Calculated properties

W<sub>10</sub>O<sub>29</sub> (P2/m, No. 10) by revPBE+D3 (remark: D3 may have made this false) => W spin moment 0.00 μ_B